Simulation summary

r2SCAN+rVV10 predicts that KAsBr4 in C2/c, monoclinic has an E(VB) − E(VB−1) of 0.24 eV. r2SCAN shifted to the HSE06 gap predicts that HfPbCa2O6 in P21/c, monoclinic has a refractive index n (λ → ∞) of 2.04, an electronic dielectric constant of 4.18, a refractive index n (λ = 589 nm) of 2.10, a long-wavelength refractive-index anisotropy of 0.020, a Δn at 589 nm of 0.022 and a νd of 25. hybrid DFT (HSE06) gives CoSn3P4O16 in Pm, monoclinic a calculated band-gap energy of 2.09 eV. r2SCAN+rVV10 predicts that PtCs2Br4 in P4/mmm, tetragonal has a bulk modulus K of 12 GPa. DFT (r2SCAN) predicts that the 119Sn nuclear gamma resonance (NGR) spectrum of SnSc2Y in P4/mmm, tetragonal has an isomer shift at Sn nuclei (CaSnO3 or SnO2 standard) of 1.59 mm/s, a Mössbauer quadrupole splitting of tin of -0.33 mm/s, a zz component of the Sn electric-field-gradient tensor in its principal axis system of 3.95 ×10²¹ V/m² and an EFG asymmetry (Sn) of 0.00. DFT (r2SCAN) gives ThLi2K2O4 in C2/m, monoclinic an electron band mass of 0.56 m_e. DFT (r2SCAN) predicts that InLa6Sb in P4/mmm, tetragonal has a zz component of the In electric-field-gradient tensor in its principal axis system of -1.46 ×10²¹ V/m², an EFG asymmetry (In) of 0.00, an absolute value of eQV_zz/h at the indium nucleus of 27.2 MHz, a maximum indium nuclear quadrupole resonance (NQR) frequency of 4.53 MHz, a zz component of the Sb electric-field-gradient tensor in its principal axis system of -1.53 ×10²¹ V/m² and an EFG asymmetry (Sb) of 0.00. DFT (r2SCAN) gives RhRuTiHf in P4mm, tetragonal a formation energy per atom of -0.82 eV/atom.